Computed values

With DFT-PBEsol, we obtain for the GaSb system at a strain level of +1.25 percent an energy of formation from the binary constituents of 0.0 meV atom⁻¹. Calculations on 10 um 2H-GaP with 6E15/cm3 doping with DFT-PBEsol yield an energy of formation from the binary constituents of 5.8 meV atom⁻¹. Calculations on 4H-GaN with a thickness of 15 µm and a doping density of 2 × 10^15 cm^-3 with DFT-PBEsol yield an energy of formation from the binary constituents of 3.4 meV atom⁻¹. Calculations on 1-micron-thick Al3GaAs4 with 1E15/cm³ doping with DFT-PBEsol yield an energy of formation from the binary constituents of 3.2 meV atom⁻¹. With DFT-PBEsol, we obtain for 1.1 µm of Ga2AsP, doped to 1e15 cm⁻³ an energy of formation from the binary constituents of 8.4 meV atom⁻¹. Calculations on the Ga3InAs4 system at a strain level of −1 percent with DFT-PBEsol yield an energy of formation from the binary constituents of 17.3 meV atom⁻¹. Calculations on a GeSi film of thickness 0.8 µm and doping density 1 × 10^16 cm^-3 with DFT-PBEsol yield an energy of formation from the binary constituents of 14.4 meV atom⁻¹. With DFT-PBEsol, we obtain for 2e15 cm-3 doped 3C-AlN of thickness 20 µm an energy of formation from the binary constituents of 22.7 meV atom⁻¹.